Computed values

Li₂SnF₆ (P3̄1m)
functional: DFT (PBE)
theoretical density: 4.01 g/cm3
energy relative to competing phases: -111 meV/atom
E_coh: 4.21 eV atom⁻¹